TaZn8 (space group I4/mmm), constrained to the TaAu8 lattice by r2SCAN -> electronic density of states near the Fermi level (within about 0.2 eV) 0.306 states/eV per atom
ZrPt2 (space group Immm) by SOGGA -> electronic density of states near the Fermi level (within about 0.2 eV) 0.623 states/eV per atom, mean carrier speed at the Fermi energy 3.734 10⁵ m/s